DFT results

yttrium aluminum nitride YAlN2 in P4/mmm, tetragonal by PW91 → shear modulus (VRH average) 133.6 GPa, Young's modulus (Voigt–Reuss–Hill average) 319.9 GPa, C11 361.8 GPa, C12 62.39 GPa, C13 100.1 GPa
Ag6InPb in P4/mmm by PET-OMAD-S (machine-learned potential) → incompressibility 86 GPa